Formula & Symmetry & System & Functional & On-site force constant of O (softest direction) [eV/Å²] & On-site force constant of O (intermediate direction) [eV/Å²] & On-site force constant of O (stiffest direction) [eV/Å²] \\
\hline
wurtzite AlN & P6₃mc, #186 & O interstitial defect (Oᵢ), zero net charge & HSE06 & 3.2 & 20.0 & 48.9 \\